First-principles data

- wurtzite CdSe (P63mc) with I on 1.39% of the Se sites (2.4×10²⁰ cm⁻³), periodic array of neutral dopants, at the undoped r2SCAN+rVV10 lattice, no spin-orbit coupling: LAK on r²SCAN geometries (remark: the same calculation in HSE06 missed its lab check) rise of the absorption edge (undoped host with as many electrons in rigid bands) 0.829 eV, optical effective mass (undoped host with as many electrons in rigid bands) 0.269 m_e, unscreened plasma energy (undoped host with as many electrons in rigid bands) 1.12 eV
- InSb (F-43m) with Te on 1.56% of the Sb sites (2.3×10²⁰ cm⁻³), periodic array of neutral dopants, at the undoped r2SCAN+rVV10 lattice, no spin-orbit coupling: r2SCAN (remark: the same calculation in HSE06 missed its lab check; the sampled k-points may miss some valleys) rise of the absorption edge (undoped host with as many electrons in jellium) 0.886 eV, optical effective mass (undoped host with as many electrons in jellium) 0.160 m_e, unscreened plasma energy (undoped host with as many electrons in jellium) 1.39 eV
- Sc-substituted ZnO (P63mc, Zn-site dopant fraction 1.39%, dopant density 5.9×10²⁰ cm⁻³), periodic dopants in charge state q = 0, undoped lattice parameters from r2SCAN, w/o SOC: r2SCAN (remark: the same calculation in HSE06 missed its lab check) rise of the absorption edge (undoped host with as many electrons in rigid bands) 0.956 eV, optical effective mass (undoped host with as many electrons in rigid bands) 0.395 m_e, unscreened plasma energy (undoped host with as many electrons in rigid bands) 1.43 eV
- F-43m InSb host with selenium incorporated at 3.12% of the antimony lattice positions (4.5×10²⁰ cm⁻³), neutral dopant repeated periodically, cell clamped at the dopant-free r2SCAN+rVV10 lattice, SO coupling ignored: r2SCAN (remark: the same calculation in HSE06 missed its lab check) rise of the absorption edge (undoped host with as many electrons in rigid bands) 1.016 eV, optical effective mass (undoped host with as many electrons in rigid bands) 0.181 m_e, unscreened plasma energy (undoped host with as many electrons in rigid bands) 1.86 eV
- substitutionally Hf-doped Zn2SnO4 (P4122) (6.25% of Zn sites, 1.5×10²¹ cm⁻³), ordered neutral dopants, site CN = 6 (O neighbors), undoped-host lattice (r2SCAN), site sym. 2, w/o SOC: HSE06 on r²SCAN geometries (remark: this method missed its lab check; another form is close in energy, and other methods may prefer it) rise of the absorption edge (undoped host with as many electrons in rigid bands) 1.940 eV, optical effective mass (undoped host with as many electrons in rigid bands) 0.567 m_e, unscreened plasma energy (undoped host with as many electrons in rigid bands) 2.74 eV
- diamond-structure Ge (Fd-3m) in which Zn replaces 1.56% of the atoms (N_Zn = 6.8×10²⁰ cm⁻³), neutral dopants on a regular lattice, r2SCAN cell of the dopant-free crystal, SOC off, L valley used for the CBM: TASK on r²SCAN geometries (remark: the same calculation in HSE06 missed its lab check) rise of the absorption edge (undoped host with as many holes in rigid bands) 0.974 eV, optical effective mass (undoped host with as many holes in rigid bands) 0.297 m_e, unscreened plasma energy (undoped host with as many holes in rigid bands) 2.52 eV
- ZnSe (F-43m) with I on 3.12% of the Se sites (6.9×10²⁰ cm⁻³), periodic array of neutral dopants, at the undoped r2SCAN lattice, no spin-orbit coupling: LAK on r²SCAN geometries (remark: the same calculation in HSE06 missed its lab check) rise of the absorption edge (undoped host with as many electrons in rigid bands) 1.198 eV, optical effective mass (undoped host with as many electrons in rigid bands) 0.399 m_e, unscreened plasma energy (undoped host with as many electrons in rigid bands) 1.54 eV
- ZnO (P63mc) with Ge on 2.08% of the Zn sites (8.8×10²⁰ cm⁻³), periodic array of neutral dopants, at the undoped r2SCAN lattice, site symmetry 3m, no spin-orbit coupling: LAK on r²SCAN geometries (remark: the same calculation in HSE06 missed its lab check) rise of the absorption edge (undoped host with as many electrons in rigid bands) 1.615 eV, optical effective mass (undoped host with as many electrons in rigid bands) 0.520 m_e, unscreened plasma energy (undoped host with as many electrons in rigid bands) 2.16 eV
- ZnO (P63mc) with Ce on 2.78% of the Zn sites (1.2×10²¹ cm⁻³), periodic array of neutral dopants, at the undoped r2SCAN lattice, site symmetry m, no spin-orbit coupling: LAK on r²SCAN geometries (remark: the same calculation in HSE06 missed its lab check; another form is close in energy, and other methods may prefer it) rise of the absorption edge (undoped host with as many electrons in rigid bands) 1.319 eV, optical effective mass (undoped host with as many electrons in rigid bands) 0.469 m_e, unscreened plasma energy (undoped host with as many electrons in rigid bands) 1.86 eV
- GaSb (F-43m) with Sn on 6.25% of the Ga sites (1.1×10²¹ cm⁻³), periodic array of neutral dopants, at the undoped r2SCAN+rVV10 lattice, no spin-orbit coupling: TASK on r²SCAN geometries (remark: the same calculation in HSE06 missed its lab check; the sampled k-points may miss some valleys) rise of the absorption edge (undoped host with as many electrons in jellium) 0.744 eV, optical effective mass (undoped host with as many electrons in jellium) 0.202 m_e, unscreened plasma energy (undoped host with as many electrons in jellium) 2.74 eV
- InAs (F-43m) with Ca on 1.56% of the In sites (2.8×10²⁰ cm⁻³), periodic array of neutral dopants, at the undoped r2SCAN+rVV10 lattice, no spin-orbit coupling: LAK on r²SCAN geometries (remark: the same calculation in HSE06 missed its lab check) rise of the absorption edge 0.267 eV, optical effective mass of the holes 0.539 m_e, unscreened plasma energy 0.843 eV
- MgZnO2(Pmc21):Si_Mg 6.25%, 1.3×10²¹ cm⁻³, long-range-ordered alloy, regularly spaced neutral dopants, constrained to the pristine r2SCAN cell, no SO coupling: LAK on r²SCAN geometries (remark: the same calculation in HSE06 missed its lab check) rise of the absorption edge (undoped host with as many electrons in rigid bands) 1.577 eV, optical effective mass (undoped host with as many electrons in rigid bands) 0.596 m_e, unscreened plasma energy (undoped host with as many electrons in rigid bands) 2.47 eV